crystal & space group & theory & result \\
\hline
Co$_{8}$Mn & I4/mmm & DFT (r2SCAN) & root-mean-square Fermi speed ⟨v_F²⟩^(1/2) 5.20 10⁵ m/s; intraband plasma frequency for a-axis polarisation 6.15 eV; plasma frequency along the b axis 6.15 eV; plasma energy along the c direction 6.11 eV \\
Ag$_{5}$Al$_{4}$ & Cmcm & DFT (r2SCAN) & root-mean-square Fermi speed ⟨v_F²⟩^(1/2) 8.13 10⁵ m/s; intraband plasma frequency for a-axis polarisation 3.90 eV; plasma frequency along the b axis 4.04 eV; plasma energy along the c direction 5.73 eV \\
CeCoSi & P4/nmm & DFT (r2SCAN) & root-mean-square Fermi speed ⟨v_F²⟩^(1/2) 2.71 10⁵ m/s; intraband plasma frequency for a-axis polarisation 3.29 eV; plasma frequency along the b axis 3.29 eV; plasma energy along the c direction 2.28 eV \\
Er$_{2}$Ir$_{3}$Mn & P6$_{3}$/mmc & DFT (r2SCAN) & root-mean-square Fermi speed ⟨v_F²⟩^(1/2) 1.72 10⁵ m/s; intraband plasma frequency for a-axis polarisation 1.78 eV; plasma frequency along the b axis 1.78 eV; plasma energy along the c direction 1.55 eV \\
MnAl6 & Cmcm & DFT (r2SCAN) & root-mean-square Fermi speed ⟨v_F²⟩^(1/2) 4.30 10⁵ m/s \\
NdU2Ni9 & R-3m & DFT (r2SCAN) & root-mean-square Fermi speed ⟨v_F²⟩^(1/2) 1.39 10⁵ m/s; intraband plasma frequency for a-axis polarisation 1.55 eV; plasma frequency along the b axis 1.55 eV; plasma energy along the c direction 1.84 eV \\
Ir3Si & I4/mcm & DFT (r2SCAN) & root-mean-square Fermi speed ⟨v_F²⟩^(1/2) 2.35 10⁵ m/s; intraband plasma frequency for a-axis polarisation 2.44 eV; plasma frequency along the b axis 2.44 eV; plasma energy along the c direction 2.82 eV \\
CaCu5-type Cu$_{5}$Y & - & DFT (r2SCAN) & root-mean-square Fermi speed ⟨v_F²⟩^(1/2) 6.75 10⁵ m/s; intraband plasma frequency for a-axis polarisation 4.94 eV; plasma frequency along the b axis 4.94 eV; plasma energy along the c direction 7.48 eV \\